Relaxed structures from a DFT study of interstitial H in amorphous In-W-Zn oxide (In:W:Zn = 3:1:2)

They can include metastable forms and reference structures, such as a clean host or a free molecule. Learned potentials proposed many of the starting structures, and made any amorphous part.

A periodic cell (HIn30O95W10Zn20, charge -1), relaxed in r2SCAN:
156
Lattice="12.6643 0 0 0 12.6643 0 0 0 12.6643" pbc="T T T"
O 6.768 4.208 0.023
O 5.385 9.352 0.043
O 9.011 0.682 0.178
O 10.374 8.825 0.246
W 2.403 2.751 0.321
O 1.972 4.589 0.257
O 3.262 1.013 0.38
Zn 5.244 1.038 0.377
In 8.001 2.467 0.381
O 5.451 11.782 0.437
In 1.964 11.986 0.368
O 8.174 10.151 0.748
W 4.745 7.679 0.823
In 7.929 5.773 0.926
O 0.47 10.327 1.212
O 9.302 4.186 1.301
Zn 0.267 5.079 1.257
Zn 10.43 0.031 1.386
O 4.138 6.05 1.536
O 3.201 8.634 1.522
In 1.109 8.316 1.619
O 11.947 3.342 1.735
In 5.383 4.097 1.697
O 6.301 2.066 1.756
O 8.384 7.564 1.833
W 9.425 9.021 1.806
In 6.366 10.442 1.837
O 1.752 2.489 1.953
O 5.714 8.165 2.321
O 1.099 6.406 2.365
O 9.596 1.955 2.495
O 2.136 11.994 2.479
O 11.85 0.27 2.636
W 10.482 3.469 2.674
O 6.893 5.274 2.675
O 10.012 10.723 2.743
O 10.707 8.156 2.846
Zn 3.071 10.204 2.867
In 0.176 11.14 3.111
O 7.459 12.123 3.06
O 3.99 3.792 3.208
O 10.678 5.447 3.206
O 7.947 9.546 3.21
In 2.872 5.652 3.31
O 4.853 10.578 3.297
In 2.487 1.21 3.431
O 1.394 9.353 3.548
In 6.45 1.198 3.691
In 6.7 6.983 3.778
O 4.397 0.937 4.006
H 1.445 4.347 4.033
W 8.713 11.132 4.148
O 11.006 3.099 4.434
W 10.592 6.82 4.407
O 4.772 6.169 4.485
O 8.886 7.155 4.649
In 11.634 0.886 4.685
O 6.798 2.972 4.711
O 9.614 12.574 4.653
O 1.051 1.523 4.824
In 5.088 4.118 5.02
Zn 1.094 8.14 5.03
In 5.372 9.708 5.048
O 12.184 11.465 5.021
O 11.797 8.063 5.111
O 2.131 6.591 5.231
O 7.112 10.978 5.324
O 6.497 8.079 5.518
O 9.4 9.957 5.515
O 2.316 11.518 5.487
Zn 1.602 4.67 5.633
Zn 4.322 0.404 5.823
O 10.834 5.724 5.868
O 6.362 0.681 6.012
Zn 3.873 6.891 6.094
O 3.633 8.913 6.112
In 11.426 10.073 6.248
O 3.401 4.179 6.263
Zn 8.144 8.687 6.393
O 4.723 11.182 6.466
In 10.906 3.565 6.58
O 9.367 2.155 6.667
In 7.341 2.504 6.747
O 11.807 1.446 6.784
W 2.692 10.415 6.764
In 1.246 1.808 6.897
O 1.075 9.44 6.851
O 0.397 3.897 7.008
O 6.163 4.319 7.005
O 3.279 1.368 7.052
W 6.703 11.707 7.116
O 8.334 12.255 7.457
O 8.476 7.205 7.58
O 11.077 8.649 7.73
O 6.97 9.967 7.73
O 4.61 6.457 7.816
O 0.159 6.331 7.941
In 6.774 6.134 8
In 10.426 6.587 8.023
O 11.163 11.461 7.982
In 10.097 0.691 8.055
In 4.238 4.216 8.183
O 9.934 4.576 8.207
O 2.665 11.296 8.318
O 5.739 12.496 8.477
In 0.347 8.33 8.743
O 7.706 2.191 8.79
O 2.211 3.882 8.817
W 0.719 4.836 8.902
In 3.586 0.719 8.992
O 1.377 0.991 8.958
Zn 10.402 9.977 9.085
O 4.673 2.52 9.374
O 2.31 8.344 9.419
In 0.127 11.99 9.444
Zn 8.723 3.711 9.484
O 6.429 7.61 9.623
Zn 7.095 9.442 9.633
O 12.158 3.839 9.698
O 7.082 4.846 9.741
In 4.283 7.48 9.668
O 11.392 0.985 9.807
O 12.288 9.965 9.92
In 6.996 0.64 9.969
O 11.202 7.254 9.977
O 8.961 12.608 10.045
O 4.718 9.637 10.13
Zn 0.249 2.091 10.163
O 4.304 5.244 10.244
O 1.271 5.832 10.348
O 9.026 9.489 10.317
O 4.295 12.421 10.721
O 6.744 11.114 10.817
In 5.634 3.633 10.903
Zn 7.114 6.386 10.946
Zn 10.049 1.159 11.198
Zn 9.768 7.866 11.191
O 9.373 3.075 11.282
Zn 2.288 8.868 11.298
Zn 12.444 6.728 11.381
Zn 2.911 5.566 11.549
W 4.856 10.848 11.47
O 0.69 11.919 11.466
O 6.444 1.738 11.615
In 8.742 11.224 11.698
O 1.217 2.245 11.771
O 8.903 6.241 11.752
O 3.613 7.429 11.805
Zn 10.227 4.613 11.975
In 12.128 10.187 12.052
O 3.078 10.479 12.075
O 0.623 8.294 12.179
O 10.678 11.569 12.381
O 4.174 3.327 12.633
O 11.695 5.536 12.588
O 6.154 6.813 12.618

A periodic cell (HIn30O95W10Zn20, charge -1), relaxed in HSE06:
156
Lattice="12.6643 0 0 0 12.6643 0 0 0 12.6643" pbc="T T T"
O 6.767 4.207 0.025
O 5.381 9.354 0.05
O 9.036 0.714 0.177
O 1.983 4.563 0.247
O 3.253 1.001 0.343
W 2.41 2.738 0.325
O 10.358 8.832 0.269
Zn 5.243 1.04 0.367
In 7.994 2.47 0.361
O 5.447 11.781 0.423
In 1.972 11.979 0.351
O 8.173 10.186 0.748
W 4.746 7.675 0.825
In 7.926 5.77 0.942
Zn 0.28 5.086 1.249
O 0.465 10.31 1.217
O 9.297 4.184 1.338
Zn 10.445 0.017 1.378
O 4.131 6.066 1.536
O 3.204 8.636 1.499
In 1.129 8.314 1.606
In 5.391 4.097 1.691
O 6.308 2.068 1.752
O 11.96 3.355 1.782
O 8.355 7.593 1.794
W 9.398 9.032 1.809
In 6.365 10.45 1.817
O 1.805 2.476 1.962
O 1.131 6.413 2.349
O 5.699 8.153 2.315
O 9.646 1.952 2.507
O 2.137 11.984 2.456
O 11.868 0.246 2.643
W 10.487 3.471 2.69
O 6.884 5.288 2.672
O 9.984 10.739 2.74
Zn 3.083 10.196 2.842
O 10.64 8.174 2.869
In 0.193 11.122 3.108
O 7.456 12.15 3.093
O 4.03 3.823 3.21
O 10.692 5.461 3.221
O 7.927 9.572 3.198
In 2.881 5.648 3.316
O 4.866 10.57 3.275
In 2.474 1.167 3.439
O 1.405 9.344 3.533
In 6.426 1.215 3.689
In 6.67 6.982 3.778
O 4.383 0.948 4.013
H 1.496 4.342 4.026
W 8.71 11.148 4.138
W 10.569 6.815 4.418
O 10.978 3.111 4.454
O 4.778 6.167 4.497
O 8.864 7.126 4.638
In 11.649 0.867 4.671
O 6.788 2.962 4.73
O 9.62 12.564 4.661
O 1.051 1.505 4.826
In 5.099 4.131 5.027
Zn 1.092 8.129 5.013
In 5.388 9.746 5.035
O 12.181 11.436 5.006
O 11.788 8.05 5.09
O 2.143 6.588 5.232
O 7.123 10.998 5.335
O 6.487 8.107 5.484
O 9.392 9.96 5.496
O 2.325 11.514 5.481
Zn 1.63 4.668 5.651
Zn 4.33 0.424 5.84
O 10.809 5.739 5.874
O 6.359 0.69 6.029
Zn 3.887 6.913 6.096
O 3.655 8.933 6.09
In 11.405 10.066 6.232
O 3.429 4.165 6.27
Zn 8.128 8.682 6.375
O 4.735 11.193 6.459
In 10.903 3.569 6.591
W 2.709 10.416 6.746
O 11.801 1.429 6.756
O 9.365 2.177 6.757
In 7.335 2.503 6.759
O 1.107 9.431 6.845
In 1.225 1.789 6.896
O 0.39 3.884 7.006
O 6.173 4.33 7.011
O 3.244 1.349 7.063
W 6.713 11.719 7.119
O 8.33 12.274 7.463
O 8.468 7.203 7.579
O 11.106 8.642 7.716
O 6.974 9.991 7.732
O 4.622 6.463 7.823
In 10.13 0.661 8.036
In 6.775 6.132 8.019
O 0.149 6.326 7.959
In 10.415 6.597 8.036
O 11.172 11.443 7.984
In 4.249 4.222 8.184
O 9.955 4.59 8.218
O 2.688 11.277 8.295
O 5.749 12.498 8.473
In 0.373 8.339 8.716
O 7.612 2.233 8.806
O 2.212 3.923 8.792
W 0.715 4.835 8.902
In 3.577 0.721 8.993
O 1.367 0.96 8.958
Zn 10.429 9.938 9.092
O 4.624 2.529 9.386
O 2.313 8.312 9.425
Zn 8.711 3.71 9.468
In 0.112 11.979 9.464
O 6.427 7.607 9.629
Zn 7.099 9.44 9.631
O 12.18 3.813 9.684
O 7.075 4.853 9.749
In 4.289 7.47 9.673
O 11.391 0.97 9.798
O 12.311 9.954 9.922
In 6.993 0.646 9.961
O 11.172 7.267 9.978
O 4.72 9.624 10.149
O 8.944 12.624 10.051
Zn 0.259 2.069 10.175
O 4.312 5.237 10.24
O 9.029 9.499 10.319
O 1.251 5.814 10.351
O 4.296 12.393 10.695
O 6.741 11.11 10.825
In 5.633 3.625 10.891
Zn 7.099 6.38 10.961
Zn 10.033 1.188 11.178
Zn 9.753 7.873 11.213
O 9.364 3.095 11.279
Zn 2.297 8.861 11.3
Zn 12.429 6.74 11.371
Zn 2.911 5.564 11.541
W 4.863 10.843 11.463
O 0.679 11.908 11.477
O 6.441 1.742 11.603
In 8.745 11.23 11.688
O 1.206 2.235 11.803
O 8.886 6.246 11.778
O 3.622 7.421 11.801
Zn 10.214 4.634 11.987
In 12.13 10.183 12.061
O 3.087 10.487 12.069
O 0.621 8.301 12.179
O 10.672 11.55 12.374
O 4.175 3.308 12.64
O 11.704 5.533 12.582
O 6.139 6.813 12.626

A periodic cell (HIn30O95W10Zn20, charge -1), relaxed in r2SCAN:
156
Lattice="12.6643 0 0 0 12.6643 0 0 0 12.6643" pbc="T T T"
O 8.986 0.651 0.142
O 5.426 9.381 0.059
O 10.389 8.809 0.231
Zn 5.161 1.084 0.343
In 7.962 2.435 0.321
W 2.312 2.793 0.343
O 1.91 4.591 0.256
O 3.203 1.027 0.43
O 5.459 11.823 0.401
In 1.951 11.999 0.361
O 8.183 10.16 0.72
W 4.861 7.722 0.801
In 7.962 5.694 0.896
O 9.263 4.046 1.229
O 0.485 10.315 1.194
O 4.192 6.008 1.364
Zn 10.386 12.658 1.404
Zn 0.046 5.11 1.509
In 1.164 8.31 1.595
O 3.259 8.584 1.553
O 6.255 2.077 1.731
In 5.341 4.087 1.651
O 8.441 7.508 1.788
W 9.42 9.002 1.79
In 6.42 10.543 1.816
O 11.801 3.431 1.881
O 1.679 2.517 1.982
O 1.224 6.391 2.337
O 5.736 8.081 2.357
O 2.141 11.968 2.477
O 11.86 0.247 2.626
O 9.445 1.767 2.573
O 6.849 5.249 2.608
O 9.958 10.806 2.691
W 10.262 3.306 2.79
Zn 3.109 10.2 2.823
O 10.687 8.318 2.91
In 0.184 11.114 3.091
O 7.457 12.133 3.07
O 3.887 3.883 3.199
O 11.237 5.673 3.208
In 3.055 5.848 3.177
O 7.937 9.522 3.181
O 4.892 10.58 3.25
In 2.463 1.191 3.391
O 1.439 9.346 3.515
H 9.194 4.389 3.614
In 6.445 1.211 3.659
In 6.855 6.931 3.766
O 4.381 0.978 3.983
W 8.733 11.124 4.133
W 10.722 6.821 4.436
O 10.958 2.986 4.503
O 4.817 6.191 4.46
O 8.947 7.01 4.526
In 11.663 0.856 4.678
O 6.708 2.959 4.733
O 9.611 12.545 4.71
O 1.054 1.571 4.802
In 5.007 4.114 5.014
Zn 1.205 8.186 5.034
In 5.411 9.643 4.968
O 12.193 11.432 5
O 2.126 6.502 5.105
O 11.904 8.091 5.113
O 7.118 10.927 5.313
O 6.537 8.029 5.504
O 9.427 9.907 5.468
O 2.27 11.554 5.479
Zn 4.336 0.4 5.791
O 10.905 5.746 5.929
O 3.593 8.884 5.921
O 6.357 0.634 5.984
Zn 3.938 6.921 6.048
Zn 1.555 4.987 6.07
In 11.453 10.031 6.227
O 3.329 4.206 6.286
Zn 8.166 8.673 6.367
O 4.697 11.114 6.413
In 10.885 3.525 6.597
W 2.742 10.436 6.706
O 11.806 1.395 6.784
O 9.326 2.137 6.771
In 7.293 2.493 6.752
O 1.151 9.392 6.827
In 1.245 1.819 6.874
O 3.282 1.357 7.014
O 0.367 3.852 7.036
O 6.109 4.333 6.983
W 6.713 11.672 7.091
O 8.334 12.219 7.445
O 8.478 7.199 7.562
O 11.116 8.595 7.714
O 6.963 9.936 7.717
O 4.581 6.475 7.8
O 0.387 6.289 7.909
In 10.126 0.628 8.044
In 6.761 6.142 7.97
In 10.411 6.56 8.014
O 11.181 11.403 7.959
In 4.227 4.237 8.193
O 9.93 4.558 8.21
O 2.667 11.28 8.277
O 5.722 12.456 8.439
In 0.384 8.303 8.734
O 7.544 2.235 8.807
O 1.381 0.98 8.937
O 2.193 3.843 8.86
In 3.575 0.726 8.958
W 0.751 4.843 9.026
Zn 10.428 9.925 9.07
O 4.62 2.528 9.357
O 2.331 8.337 9.434
In 0.152 11.957 9.42
Zn 8.699 3.683 9.464
O 6.431 7.605 9.604
Zn 7.109 9.43 9.625
O 7.072 4.855 9.699
In 4.291 7.469 9.681
O 11.412 0.933 9.797
O 12.145 3.842 9.754
In 6.987 0.609 9.946
O 11.282 7.186 9.945
O 12.3 9.931 9.907
O 8.965 12.608 9.998
O 4.728 9.647 10.142
Zn 0.243 2.068 10.152
O 4.293 5.249 10.25
O 9.05 9.448 10.302
O 1.306 5.822 10.442
O 4.275 12.431 10.693
O 6.755 11.111 10.798
In 5.628 3.619 10.862
Zn 7.166 6.378 10.909
Zn 10.062 1.133 11.185
O 9.377 3.038 11.233
Zn 9.818 7.815 11.18
Zn 2.313 8.87 11.306
O 0.726 11.863 11.431
Zn 12.453 6.7 11.454
W 4.851 10.881 11.455
O 6.403 1.713 11.584
Zn 3.005 5.586 11.686
O 8.937 6.196 11.722
In 8.763 11.215 11.667
O 1.149 2.215 11.799
O 3.663 7.461 11.798
Zn 10.272 4.519 12.015
In 12.131 10.169 12.041
O 3.108 10.479 12.11
O 0.647 8.287 12.177
O 10.697 11.573 12.352
O 4.115 3.304 12.621
O 6.731 4.197 12.627
O 6.246 6.863 12.588
O 11.661 5.55 12.652

A periodic cell (HIn30O95W10Zn20, charge -1), relaxed in HSE06:
156
Lattice="12.6643 0 0 0 12.6643 0 0 0 12.6643" pbc="T T T"
O 9.002 0.676 0.138
O 5.417 9.384 0.071
Zn 5.16 1.092 0.331
In 7.959 2.442 0.311
W 2.319 2.776 0.349
O 1.928 4.562 0.25
O 10.37 8.813 0.258
O 3.193 1.012 0.392
O 5.451 11.825 0.388
In 1.958 11.987 0.351
O 8.177 10.188 0.723
W 4.864 7.726 0.801
In 7.957 5.692 0.912
O 9.256 4.04 1.244
O 0.478 10.295 1.207
O 4.186 6.016 1.354
Zn 10.399 12.648 1.396
Zn 0.051 5.121 1.499
O 3.256 8.577 1.535
In 5.343 4.096 1.642
In 1.177 8.304 1.589
O 6.256 2.083 1.726
O 8.412 7.532 1.767
W 9.388 9.012 1.795
In 6.421 10.577 1.807
O 11.807 3.444 1.909
O 1.731 2.502 1.995
O 1.245 6.393 2.331
O 5.718 8.055 2.352
O 2.141 11.956 2.46
O 11.872 0.223 2.636
O 9.478 1.766 2.575
O 6.842 5.258 2.609
O 9.928 10.814 2.695
W 10.268 3.302 2.796
Zn 3.114 10.185 2.808
O 10.624 8.333 2.931
In 0.2 11.099 3.096
O 7.444 12.154 3.094
O 3.921 3.916 3.201
O 11.227 5.703 3.221
In 3.075 5.856 3.172
O 7.911 9.548 3.173
O 4.901 10.559 3.232
In 2.452 1.15 3.405
O 1.444 9.33 3.509
H 9.198 4.377 3.617
In 6.418 1.225 3.651
In 6.839 6.936 3.768
O 4.368 0.978 3.99
W 8.724 11.136 4.13
W 10.696 6.83 4.441
O 10.946 2.98 4.51
O 4.829 6.194 4.465
O 8.925 6.987 4.513
In 11.671 0.843 4.669
O 6.704 2.946 4.744
O 9.608 12.536 4.709
O 1.056 1.544 4.808
In 5.037 4.135 5.008
Zn 1.186 8.16 5.022
In 5.427 9.68 4.964
O 12.188 11.414 4.993
O 2.141 6.489 5.102
O 11.882 8.098 5.101
O 7.125 10.952 5.322
O 6.528 8.057 5.476
O 9.414 9.915 5.456
O 2.288 11.533 5.474
Zn 4.338 0.414 5.807
O 10.884 5.766 5.926
O 3.628 8.897 5.927
O 6.353 0.648 6.007
Zn 1.605 4.936 6.043
Zn 3.958 6.937 6.049
In 11.426 10.035 6.219
O 3.378 4.191 6.279
Zn 8.144 8.678 6.369
O 4.716 11.127 6.41
In 10.889 3.533 6.596
W 2.755 10.424 6.697
O 11.802 1.385 6.767
O 9.335 2.158 6.822
In 7.302 2.492 6.752
O 1.18 9.376 6.824
In 1.224 1.793 6.879
O 3.247 1.338 7.027
O 0.374 3.845 7.016
O 6.135 4.341 6.984
W 6.716 11.689 7.097
O 8.328 12.238 7.446
O 8.474 7.196 7.562
O 11.137 8.599 7.708
O 6.97 9.962 7.72
O 4.598 6.47 7.805
O 0.352 6.291 7.93
In 10.142 0.617 8.031
In 6.769 6.137 7.99
In 10.41 6.572 8.017
O 11.181 11.398 7.967
In 4.251 4.237 8.187
O 9.955 4.572 8.209
O 2.698 11.258 8.255
O 5.736 12.46 8.444
In 0.398 8.318 8.719
O 7.513 2.251 8.805
O 2.207 3.891 8.815
O 1.373 0.949 8.946
In 3.567 0.73 8.961
W 0.754 4.847 9.012
Zn 10.444 9.901 9.081
O 4.596 2.533 9.361
Zn 8.702 3.685 9.447
O 2.33 8.308 9.438
In 0.124 11.955 9.451
O 6.427 7.599 9.608
Zn 7.109 9.428 9.627
O 12.175 3.82 9.723
O 7.071 4.854 9.703
In 4.294 7.455 9.683
O 11.405 0.93 9.791
In 6.992 0.622 9.938
O 11.251 7.206 9.948
O 12.314 9.928 9.915
O 8.95 12.614 10.005
Zn 0.252 2.054 10.166
O 4.307 5.238 10.248
O 4.732 9.637 10.162
O 9.047 9.459 10.31
O 1.294 5.8 10.438
O 4.273 12.406 10.669
O 6.748 11.112 10.811
In 5.63 3.613 10.854
Zn 7.15 6.366 10.923
Zn 10.041 1.161 11.167
O 9.37 3.057 11.228
Zn 9.8 7.823 11.2
Zn 2.322 8.861 11.307
Zn 12.447 6.71 11.435
W 4.856 10.881 11.448
O 0.708 11.855 11.451
O 6.408 1.721 11.571
Zn 3.017 5.581 11.687
O 8.918 6.204 11.75
In 8.762 11.221 11.663
O 1.135 2.208 11.831
O 3.672 7.454 11.79
Zn 10.255 4.541 12.031
In 12.13 10.164 12.057
O 3.115 10.486 12.103
O 0.645 8.292 12.181
O 10.686 11.55 12.353
O 4.117 3.281 12.63
O 6.727 4.199 12.627
O 11.674 5.549 12.639
O 6.232 6.867 12.595

A periodic cell (HIn30O95W10Zn20, charge +1), relaxed in r2SCAN:
156
Lattice="12.6643 0 0 0 12.6643 0 0 0 12.6643" pbc="T T T"
O 4.177 3.319 0.008
O 6.785 4.223 0.043
O 5.408 9.386 0.02
O 8.953 0.633 0.181
O 1.979 4.578 0.237
O 10.385 8.88 0.218
O 3.248 0.997 0.345
W 2.394 2.741 0.317
In 1.924 11.998 0.344
In 8.014 2.463 0.369
O 5.472 11.809 0.396
Zn 5.22 1.063 0.456
O 8.174 10.168 0.731
W 4.812 7.7 0.788
In 7.956 5.775 0.91
Zn 0.296 5.084 1.222
O 0.461 10.335 1.153
O 9.32 4.192 1.315
Zn 10.403 0.031 1.367
O 4.21 6.035 1.441
O 3.219 8.608 1.477
In 1.115 8.299 1.583
O 11.99 3.363 1.747
In 5.396 4.091 1.73
O 6.311 2.09 1.8
O 8.402 7.572 1.807
W 9.433 9.032 1.789
In 6.404 10.518 1.83
O 1.789 2.491 1.964
O 5.72 8.158 2.316
O 9.67 1.927 2.44
O 1.177 6.365 2.363
O 2.154 11.965 2.446
O 11.891 0.254 2.548
W 10.502 3.469 2.649
O 6.915 5.283 2.666
O 10.015 10.774 2.695
O 10.712 8.201 2.838
Zn 3.099 10.181 2.796
In 0.184 11.109 3.063
O 7.479 12.142 3.068
O 3.92 3.885 3.239
O 10.756 5.472 3.195
In 3.027 5.816 3.223
O 7.97 9.558 3.191
O 4.866 10.61 3.244
In 2.511 1.153 3.412
O 1.419 9.328 3.48
In 6.481 1.216 3.724
In 6.773 6.991 3.763
O 4.418 0.985 4.032
W 8.755 11.145 4.127
O 10.975 3.114 4.426
W 10.634 6.819 4.401
O 4.813 6.19 4.484
In 11.683 0.898 4.574
O 8.921 7.163 4.635
O 9.639 12.594 4.643
O 1.067 1.62 4.75
O 6.765 2.993 4.763
Zn 1.194 8.177 5.019
In 5.373 9.697 4.977
O 12.171 11.455 4.951
In 5.035 4.115 5.058
O 2.128 6.497 5.12
O 11.876 8.039 5.061
O 7.11 10.969 5.306
O 6.504 8.086 5.493
O 9.423 9.963 5.484
O 2.215 11.579 5.46
Zn 4.389 0.429 5.85
O 10.861 5.736 5.877
O 3.548 8.901 5.894
O 6.409 0.66 6
Zn 1.598 4.98 6.091
Zn 3.956 6.963 6.065
In 11.485 10.02 6.181
O 3.349 4.167 6.32
Zn 8.167 8.664 6.351
O 4.64 11.126 6.418
In 10.893 3.572 6.567
O 11.841 1.441 6.664
O 9.357 2.16 6.744
W 2.724 10.475 6.681
In 1.272 1.846 6.826
In 7.327 2.493 6.799
O 1.13 9.387 6.776
O 3.289 1.367 7.044
O 0.38 3.864 7.043
O 6.123 4.283 7.053
W 6.798 11.677 7.086
O 8.41 12.217 7.463
O 8.47 7.189 7.557
O 11.126 8.594 7.674
O 6.99 9.94 7.701
O 4.607 6.457 7.798
In 10.274 0.614 7.859
O 0.308 6.273 7.936
O 11.236 11.385 7.917
In 6.773 6.118 7.999
In 10.406 6.567 8.021
In 4.245 4.175 8.232
O 9.925 4.557 8.213
O 2.539 11.288 8.276
O 5.694 12.422 8.353
In 0.411 8.314 8.665
O 1.336 1.015 8.911
O 7.629 2.128 8.876
O 2.204 3.839 8.888
In 3.473 0.711 8.989
W 0.734 4.813 9.022
Zn 10.46 9.898 9.046
O 4.71 2.436 9.418
O 2.342 8.318 9.409
In 0.201 11.926 9.37
H 8.532 1.07 9.468
Zn 8.72 3.679 9.509
O 6.445 7.606 9.607
Zn 7.108 9.446 9.609
O 11.37 0.89 9.733
O 7.09 4.828 9.746
In 4.304 7.477 9.65
O 12.14 3.812 9.761
O 11.194 7.241 9.943
O 12.335 9.918 9.881
O 8.777 0.216 9.99
In 6.519 0.666 10.018
O 4.756 9.65 10.106
Zn 0.192 2.022 10.186
O 4.3 5.218 10.236
O 9.044 9.551 10.286
O 1.265 5.825 10.432
O 4.387 12.458 10.654
O 6.757 11.147 10.773
Zn 7.175 6.395 10.913
In 5.628 3.668 10.954
Zn 10.121 1.088 11.232
Zn 9.763 7.899 11.169
O 9.42 3.036 11.301
Zn 2.281 8.845 11.279
Zn 12.398 6.763 11.387
O 0.699 11.92 11.409
W 4.848 10.831 11.466
Zn 2.954 5.589 11.595
O 6.407 1.784 11.699
O 8.941 6.248 11.737
In 8.668 11.28 11.693
O 1.186 2.226 11.783
O 3.655 7.445 11.772
Zn 10.263 4.601 11.952
In 12.102 10.212 12.001
O 3.08 10.509 12.012
O 0.623 8.3 12.168
O 10.657 11.66 12.184
O 11.678 5.574 12.615
O 6.213 6.864 12.578

A periodic cell (HIn30O95W10Zn20, charge +1), relaxed in HSE06:
156
Lattice="12.6643 0 0 0 12.6643 0 0 0 12.6643" pbc="T T T"
O 4.171 3.29 0.015
O 6.774 4.225 0.044
O 5.405 9.399 0.038
O 8.98 0.668 0.163
O 1.987 4.549 0.227
O 10.366 8.876 0.248
O 3.228 0.983 0.315
W 2.39 2.725 0.325
In 1.922 11.986 0.337
Zn 5.207 1.078 0.438
In 7.999 2.468 0.351
O 5.472 11.821 0.385
O 8.175 10.197 0.737
W 4.818 7.707 0.793
In 7.945 5.769 0.931
Zn 0.309 5.094 1.217
O 0.458 10.316 1.166
Zn 10.428 0.016 1.35
O 9.31 4.191 1.359
O 4.198 6.048 1.425
O 3.222 8.616 1.452
In 1.139 8.297 1.572
In 5.39 4.094 1.721
O 6.31 2.094 1.793
O 12.003 3.383 1.789
O 8.37 7.592 1.785
W 9.404 9.035 1.8
In 6.414 10.558 1.817
O 1.827 2.475 1.974
O 1.212 6.376 2.348
O 5.697 8.129 2.321
O 9.731 1.918 2.443
O 2.152 11.954 2.431
O 11.905 0.223 2.565
W 10.51 3.467 2.663
O 6.894 5.29 2.664
O 9.99 10.776 2.701
Zn 3.109 10.176 2.779
O 10.648 8.211 2.864
In 0.201 11.089 3.07
O 7.479 12.166 3.09
O 3.946 3.919 3.239
O 10.775 5.485 3.215
In 3.049 5.83 3.221
O 7.945 9.579 3.182
O 4.883 10.593 3.219
In 2.493 1.116 3.423
O 1.431 9.314 3.473
In 6.453 1.226 3.719
In 6.759 6.987 3.768
O 4.399 0.988 4.029
W 8.752 11.153 4.122
O 10.955 3.124 4.439
W 10.613 6.813 4.413
O 4.824 6.192 4.493
In 11.69 0.876 4.572
O 8.9 7.124 4.624
O 9.643 12.579 4.649
O 1.062 1.59 4.758
O 6.757 2.984 4.767
Zn 1.174 8.152 5.003
In 5.399 9.726 4.958
O 12.177 11.429 4.952
In 5.06 4.132 5.053
O 2.141 6.485 5.116
O 11.857 8.034 5.05
O 7.126 10.986 5.308
O 6.5 8.108 5.465
O 9.416 9.962 5.469
O 2.251 11.563 5.452
Zn 4.382 0.441 5.855
O 10.842 5.75 5.886
O 3.593 8.913 5.896
O 6.401 0.672 6.003
Zn 1.642 4.934 6.068
Zn 3.975 6.973 6.071
In 11.456 10.024 6.181
O 3.397 4.162 6.316
Zn 8.148 8.664 6.351
O 4.679 11.137 6.393
In 10.892 3.582 6.574
O 11.829 1.428 6.653
W 2.751 10.46 6.665
In 1.244 1.816 6.833
O 9.361 2.182 6.786
In 7.329 2.487 6.795
O 1.164 9.383 6.773
O 3.25 1.353 7.048
O 0.383 3.858 7.028
O 6.146 4.287 7.056
W 6.789 11.688 7.08
O 8.392 12.238 7.449
O 8.466 7.186 7.559
O 11.154 8.594 7.672
O 6.995 9.967 7.703
O 4.625 6.455 7.807
In 10.269 0.61 7.853
O 11.219 11.384 7.932
In 6.78 6.112 8.016
O 0.289 6.283 7.958
In 10.399 6.579 8.039
In 4.266 4.174 8.227
O 9.944 4.571 8.22
O 2.634 11.265 8.245
O 5.703 12.433 8.348
In 0.442 8.338 8.638
O 2.211 3.883 8.85
O 1.33 0.963 8.92
O 7.605 2.13 8.869
In 3.474 0.699 8.979
W 0.738 4.824 9.011
Zn 10.471 9.863 9.062
H 8.511 1.075 9.447
O 4.682 2.439 9.414
O 2.353 8.3 9.408
In 0.133 11.935 9.418
Zn 8.709 3.681 9.492
O 6.445 7.597 9.611
Zn 7.102 9.447 9.612
O 11.361 0.907 9.734
O 12.168 3.801 9.734
O 7.078 4.823 9.749
In 4.313 7.466 9.655
O 12.345 9.91 9.887
O 8.771 0.235 9.973
In 6.524 0.657 10.016
O 11.146 7.252 9.956
O 4.785 9.646 10.133
Zn 0.214 2.02 10.184
O 4.307 5.206 10.235
O 9.036 9.556 10.296
O 1.256 5.811 10.429
O 4.394 12.443 10.637
O 6.763 11.165 10.788
In 5.617 3.658 10.947
Zn 7.154 6.376 10.928
Zn 10.087 1.146 11.206
Zn 9.735 7.903 11.198
O 9.399 3.072 11.303
Zn 2.293 8.838 11.278
Zn 12.388 6.774 11.371
O 0.676 11.898 11.432
W 4.854 10.836 11.469
Zn 2.959 5.59 11.596
O 6.404 1.79 11.68
In 8.676 11.281 11.692
O 1.165 2.213 11.818
O 8.914 6.249 11.77
O 3.666 7.443 11.763
Zn 10.246 4.634 11.969
In 12.098 10.193 12.021
O 3.091 10.525 12
O 0.625 8.304 12.168
O 10.649 11.626 12.197
O 11.693 5.575 12.608
O 6.201 6.875 12.586
